{"formula": "zinc-blende carborundum", "case": "substitutional yttrium impurity at the silicon site", "xc": "DD-RSH-CAM", "remark": "this method missed its lab check on levels", "zero-phonon line (ZPL) for electron capture at q = 0 [eV]": 1.33, "Franck-Condon shift dFC for capture of an electron by a center of charge 0 [eV]": 0.58, "mean energy of the phonons coupled to electron capture by a center of charge 0 [meV]": 75, "lower bound to the Huang-Rhys S factor for electron capture at a centre in charge state 0": 7.7, "classical barrier height Eb for radiationless electron capture at defect charge 0 [eV]": 0.25, "emission peak energy for radiative electron capture in charge state 0 [eV]": 0.75}